- silicon(110) with a molybdenum disilicide overlayer, with segregated Ir: r2SCAN with HSE06 band edges (remark: this method failed its lab check) electron barrier height 0.73 eV, hole barrier height 0.39 eV
- amorphous strontium oxide/silicon insulator-semiconductor interface: dielectric-dependent PBE0 (remark: a learned potential made the glass; this method failed its lab check) calculated insulator band gap 4.125 eV
- crystalline Zr3NbN4 electrode on amorphous alumina: r2SCAN with HSE06 band edges (remark: a learned potential made the glass; doubtful) hole barrier height 5.138 eV
- R-3c Ga2O3(01-12) on 4H SiC(11-20): r2SCAN+rVV10 separation work 3.80 J/m², minimum atom–atom distance between film and substrate 1.67 Å, interface dipole potential -0.74 eV
- monolayer MoSSe stacked on monolayer MoSeTe: HSE06 with r2SCAN's spin-orbit shift calculated band gap Eg of MoSeTe 1.592 eV, calculated band gap Eg of MoSSe 1.938 eV
- amorphous Ga0.6Hf0.4O1.7 on 4H-SiC: r2SCAN with hybrid band edges (remark: a learned potential made the glass; this method failed a lab check: barrier for electrons) conduction-edge offset (Ga0.6Hf0.4O1.7 relative to 4H-SiC) -0.116 eV
- K0.5Ag0.5NbO3/Ca0.5Pb0.5ZrO3 interface (substrate: K0.5Ag0.5NbO3(001)): a dielectric-dependent hybrid+SOC (remark: this method failed a lab check: barrier for electrons) CBM of Ca0.5Pb0.5ZrO3 relative to K0.5Ag0.5NbO3 2.289 eV
- tetragonal hafnium silicate (101)/cubic nickel(111): r2SCAN+rVV10 (remark: this method missed its lab check) static dielectric constant κ of the film's parent bulk crystal perpendicular to the interface 11.4, bulk-crystal electronic permittivity of the film material in the film's out-of-plane direction 3.77